crystal & space group & system & theory & result & experiment \\
\hline
ordered ZnTe0.5S0.5 & Cm, monoclinic & - & r2SCAN & electronic permittivity by r2SCAN 6.77 & - \\
Hf3BN & Pnma, orthorhombic & (0 1 1) surface plane & r2SCAN & work function 3.78 eV & - \\
SrCaO4H2 & P-1, triclinic & - & r2SCAN & net magnetic moment 0.00 μB/atom & - \\
SrI2 & P-3m1, trigonal & - & HSE06+D3 & formation energy -1.90 eV/atom & SrI2 (Pbca): formation enthalpy -136.1 kcal/mol (298 K) \\